crystal  symmetry  system  functional  remark  result
TiO₆N₂  P-1  -  r²SCAN+U+rVV10  -  theoretical minimum direct band gap 2.86 eV
(11-20)-oriented Ga₇Ni₈Ge surface  R3  NSP calculation  r2SCAN  -  E_surf 1.67 J m⁻²
caustic soda  Pbcm  -  HSE06  -  theoretical band gap E_g 5.39 eV
Ge5Si3O16  C2  -  r2SCAN  -  G 31 GPa; modulus of elasticity in tension 61 GPa
NiBiY₂O₆  P2₁  -  r²SCAN+U+rVV10  -  net spin moment 0.00 μ_B/atom
GaZn₂AsN₄  I-42m  -  r2SCAN  -  theoretical band gap E_g 1.63 eV
NbWCN  Pmm2  -  r2SCAN  -  G 256.2 GPa; modulus of elasticity in tension 623 GPa
CrGaSr₂PO₃  P4/nmm  -  r2SCAN  -  G 54 GPa; modulus of elasticity in tension 137 GPa
(11-20)-oriented W₂Cr₂InO₃F₉ surface  R32  -  r2SCAN  may be polar  E_surf 0.88 J m⁻²
Li4MnTe3  P-3m1  -  r²SCAN+rVV10  -  formation energy from the elements -0.99 eV/atom
BiAl₅P₄  Pm  -  r²SCAN+rVV10  -  net spin moment 0.00 μ_B/atom
(001)-oriented Al₉ZnFe₅ surface  I4  -  r2SCAN  -  E_surf 1.30 J m⁻²
rhodium monoboride  I4₁md  -  r2SCAN  -  ρ 9.21 g/cc; energy relative to competing phases 131 meV/atom; cohesive energy 6.12 eV/atom; density of states at the Fermi energy 0.31 per eV per atom
Zn₅Mo  Cmmm  -  r2SCAN  -  ρ 8.33 g/cc; energy relative to competing phases 54 meV/atom; cohesive energy 2.16 eV/atom; density of states at the Fermi energy 0.36 per eV per atom
Mn₄TiHf  Cmc2₁  double counting: fixed, bands: pbesol, kelvin: 600  PBEsol+DMFT at 600 K with a fixed double counting, paramagnetic  -  energy gap from paramagnetic DMFT 0.0 eV; correlation-induced mass enhancement calculated with DMFT 2.43; DMFT Sommerfeld coefficient C_el/T per formula unit 63.9 mJ/(mol K²); largest long-lived local moment of the paramagnet along a single axis from dynamical mean-field theory 1.40 μB; largest DMFT instantaneous local moment m_inst along the spin quantisation axis 2.50 μB
CoVWN4  P4122  -  r2SCAN  -  theoretical band gap E_g 0.00 eV
Ni₃MoP₅  Pmn2₁  -  r²SCAN+rVV10  -  net spin moment 0.00 μ_B/atom
WBe₃N₄  I-42m  -  HSE06  -  theoretical band gap E_g 4.39 eV
trizinc tellurate  C2/c  -  r2SCAN  -  G 55 GPa; modulus of elasticity in tension 145 GPa
TiGaSbO₆  P2₁2₁2  -  r²SCAN+rVV10  -  formation energy from the elements -2.38 eV/atom
Rh3CuAl4  P4/mmm  (110) surface  r2SCAN  -  electron work function 4.84 eV
Pd₃Ni₂  P-3m1  -  r2SCAN  -  formation energy from the elements 0.01 eV/atom
RhAl₂Se₅  Cmcm  -  r²SCAN+rVV10  -  formation energy from the elements -0.71 eV/atom
Bi₂Pb₂Pd₅CoSe₄  P1  -  r2SCAN  -  atomic volume 22.0 A^3/atom